{"compound": "A15 Nb3Te", "method": "r2SCAN meta-GGA", "cell volume per atom [Å³ per atom]": 18.3}